Task: estimate the rev-vdW-DF2 result for CO$_{2}$(ads) on clean Ti(0001) (undissociated, 0.84 molecules/nm²) (remark: the program warned about an electronic state).
Answer: length of the shortest adsorbate-to-surface C-Ti bond 2.10 Å

Task: estimate the rev-vdW-DF2 result for C$_{6}$H$_{6}$ on Si/Ti-terminated Ti$_{5}$Si$_{3}$(0001) (remark: the program warned about an electronic state).
Answer: d(C_ads–Ti_surf), shortest 2.21 Å and adsorbate C–C bond length 1.44 Å